First-principles data

| crystal | system | theory | remark | Bader charge of Ge (ground state) [e] | Bader charge of Ge (with the core hole, counting its charge) [e] |
|---|---|---|---|---|---|
| adsorbate-free Ge(100) with buckled Ge-Ge dimers in a p(2×2) arrangement | surface Ge atom (bonded to 3 Ge, and to Ti of the adsorbate; 0.4 Å below the adsorbate-free surface's top heavy atom) beside the adsorbed product of the step TiCl4 → TiCl3* + Cl*, θ = 0.78 nm⁻² | r2SCAN on r2SCAN+rVV10 geometries | the product may have lower forms | -0.20 | -0.50 |